First-principles data

- amorphous InGaZnO4 quenched at 270 K/ps, O atom (neighbours Ga at 1.84 Å (which has 4 O), In at 2.05 Å (4 O), In at 2.20 Å (6 O)), defect-free, melt-quenched sample 2, broadened by 1 eV, energy scale aligned to the experimental peak of ZnO: LAK with a full core hole on r2SCAN geometries (remark: such values missed their lab check; a learned potential made the glass) oxygen K-edge XAS onset (0.25 Mb cross-section threshold) 531.82 eV, O K-edge absorption centroid position in the 528–548 eV window 538.31 eV, energy position of peak 1 of 3 in the O K-edge X-ray absorption near-edge structure 534.5 eV, position of the 2nd of 3 oxygen K-edge absorption peaks 538.3 eV, O K-edge XANES peak position (peak 3 of 3) 545.9 eV